Calculated properties

HgZn3SeTe3 [Amm2] was studied in DFT-LDA (remark: doubtful: it includes the strain energy of another functional's geometry), where its ΔHf equals -0.33 eV/atom. Fe2In3 [P-3m1] was studied in r²SCAN, where its minimum optical phonon frequency ω_min at the Γ point (imaginary modes negative) equals 72.32 cm⁻¹. ordered SrAuAs0.75P0.25 [Imm2] was studied in MACE-MPA-0 (machine-learned potential) (remark: without LO-TO splitting), where its maximum zone-center phonon frequency (no LO-TO splitting) equals 268 cm⁻¹. Within GGA-PBEsol, ordered TiPtNiIn0.5Al0.5 [P-4m2] (pressurized to 3 GPa) (remark: without LO-TO splitting) is found to have a maximum zone-center phonon frequency (no LO-TO splitting) of 339 cm⁻¹. Within DFT-LDA, AgAuIn2 [P4/mmm] (pressurized to 10 GPa) is found to have a DOS near EF (about ±0.2 eV) of 0.263 states/eV per atom. PtAg3 [Pm-3m] was studied in r²SCAN, where its length of lattice vector a equals 4.052 angstrom, its ρ_calc equals 12.95 g/cm³, its mean nearest-neighbour (NN) spacing equals 2.865 angstrom, its shortest Pt–neighbor distance in the first coordination shell equals 2.865 angstrom and its longest center-to-vertex distance in the Pt coordination polyhedron equals 2.865 angstrom. ordered BaZn1.5Cd0.5O3 [C2] was studied in r²SCAN, where its me* equals 0.31 m_0. ordered KAl0.5In0.5Te2 [I-42m] was studied in GGA-PBEsol (remark: without LO-TO splitting), where its maximum zone-center phonon frequency (no LO-TO splitting) equals 296 cm⁻¹. Within GGA-PBEsol, ordered Mg0.4Zn0.4Cd0.2O [Cm] is found to have a ΔHf of -1.83 eV/atom. Al7P2As2Sb3 [R3m] was studied in r²SCAN, where its volume per atom equals 24.9 Å³/atom. Within GGA-PBEsol, Mg2YBiO6 [R3] is found to have a minimum optical phonon frequency ω_min at the Γ point (imaginary modes negative) of 162.3 cm⁻¹. Ta3W2Co [P4/mmm] was studied in HSE, where its bulk modulus B equals 250 GPa. Within HSE, SiS2 [P3221] (pressurized to 1.5 GPa) is found to have a minimum optical phonon frequency ω_min at the Γ point (imaginary modes negative) of 65.74 cm⁻¹. Within r²SCAN, scheelite-type NaBiW2O8 [I-4] is found to have a minimum optical phonon frequency ω_min at the Γ point (imaginary modes negative) of 63.29 cm⁻¹. CdGaSbS [R3m] was studied in GGA-PBEsol, where its stiffness matrix element C44 equals 20.04 GPa, its Poisson's ratio from the Hill-averaged bulk and shear moduli equals 0.307, its longitudinal sound velocity vl (polycrystalline) equals 4.114 km/s, its polycrystalline transverse sound velocity equals 2.172 km/s and its Debye temperature derived from elastic moduli equals 242.3 K. CdLuNO [Pmma] (keeping the MgLuNO lattice) was studied in HSE, where its calculated Eg^dir equals 2.022 eV.